First-principles data

When a bilayer of H-WSeTe (Se-W-Te from the bottom) on H-WSeTe (Te-W-Se from the bottom) in AbA BaB stacking (sites lettered from the bottom, anions in capitals) is calculated with r2SCAN+rVV10 (remark: not checked against measurements), the VBM at Γ relative to the vacuum level above is -4.326 eV, the contribution of layer 1 from the bottom to the valence band maximum is 50 %, the contribution of layer 2 from the bottom to the valence band maximum is 50 %, the CB edge position (0.55 of the way from the zone centre to K) vs. top vacuum level is -3.299 eV, the CBM weight on layer 1 from the bottom is 50 % and the CBM weight on layer 2 from the bottom is 50 %. When an antiparallel-stacked AlTe bilayer (GaSe structure) in AbbA/BaaB stacking (sites lettered from the bottom, anions in capitals) is calculated with rev-vdW-DF2 (remark: not checked against measurements), the VBM relative to the vacuum level above is -5.234 eV and the E_CBM w.r.t. the vacuum above the top surface is -3.832 eV.